MnGa$_{4}$ intermetallic in Im-3m, No. 229 by HSE06 hybrid DFT (remark: not the ground state) -> magnetic moment per atom 0.20 μ_B/atom
Fe2Co3Pt2Ni in Pmm2 by r2SCAN-L -> magnetic moment per atom 1.58 μ_B/atom
TaWCo$_{3}$Cu intermetallic in R3m, No. 160 by SOGGA11 -> magnetic moment per atom 0.07 μ_B/atom
Sr2NiO3F in P4/nmm by optB86b-vdW -> magnetic moment per atom 0.13 μ_B/atom
zinc chromium sulfide (Zn$_{2}$CrS$_{4}$) in Aem2, No. 39 by DFT-LDA -> magnetic moment per atom 0.29 μ_B/atom
Sc2MnTeO8 in Cmmm, spins alternating (010) planes by TPSSh -> magnetic moment per atom 0.00 μ_B/atom
zinc manganese oxide (Zn$_{3}$MnO$_{4}$) in Pmmm, No. 47 by DFT (PBEsol) -> magnetic moment per atom 0.00 μ_B/atom
SrSn2NiF8 in P2/m, on the lattice of SrCo2NiF8 by HISS -> magnetic moment per atom 0.17 μ_B/atom
Fe3Co3Ni in Fmm2 by DFT (PBEsol) -> magnetic moment per atom 1.90 μ_B/atom
Cr$_{3}$Te$_{2}$Se$_{2}$ in C2/m, No. 12, spins alternating (010) planes by HSEsol -> magnetic moment per atom 0.00 μ_B/atom
sodium nickel sulfide (Na$_{2}$NiS$_{2}$) in Ibam, No. 72 by HSE06 hybrid DFT (remark: not the ground state) -> magnetic moment per atom 0.40 μ_B/atom
W$_{2}$Mo$_{5}$Co intermetallic in Pmmm, No. 47 by r2SCAN+rVV10 -> magnetic moment per atom 0.28 μ_B/atom
MnSO$_{4}$ (manganese sulfate) in Cmcm, No. 63, -2.4% biaxial strain in the (001) plane by DFT (PBEsol) -> magnetic moment per atom 0.83 μ_B/atom
RuCoNi intermetallic in P3m1, No. 156 by r2SCAN meta-GGA -> magnetic moment per atom 0.91 μ_B/atom
strontium ruthenium iron oxide (Sr$_{3}$RuFe$_{2}$O$_{9}$) in P4/mmm, No. 123 by HSE06 hybrid DFT -> magnetic moment per atom 0.76 μ_B/atom
C15 Co$_{2}$Y, +1.6% biaxial strain in the (111) plane by mBEEF -> magnetic moment per atom 0.61 μ_B/atom; vs experiment: unstrained Co2Y (amorphous): saturation moment per atom = 1.07 μB (approximate, moment per Co atom)
MoGeO$_{4}$ in I4$_{1}$md, No. 109 by r2SCAN meta-GGA -> magnetic moment per atom 0.33 μ_B/atom
La$_{2}$FeRu$_{2}$Ni intermetallic in C2/m, No. 12 by r2SCAN meta-GGA -> magnetic moment per atom 0.54 μ_B/atom
europium nickel silicide (EuNiSi$_{3}$) in I4mm, No. 107, on the lattice of EuNiGe3 by DFT (PBEsol) -> magnetic moment per atom 1.33 μ_B/atom
CoSnBr6 in R-3 by N12 -> magnetic moment per atom 0.38 μ_B/atom
AgP$_{2}$VS$_{6}$ in P2/c, No. 13 by HSE06+D3(BJ) -> magnetic moment per atom 0.20 μ_B/atom
Co$_{2}$Ni$_{3}$Pd$_{3}$ intermetallic in P2/m, No. 10, +1% uniaxial strain along [010] by r2SCAN meta-GGA -> magnetic moment per atom 0.89 μ_B/atom
Rh$_{2}$Co intermetallic in Cm, No. 8, spins 120° spiral by DFT (PBEsol) -> magnetic moment per atom 0.00 μ_B/atom
Mn$_{4}$Fe$_{4}$Pt intermetallic in I4/mmm, No. 139 by DFT (PBEsol) -> magnetic moment per atom 1.47 μ_B/atom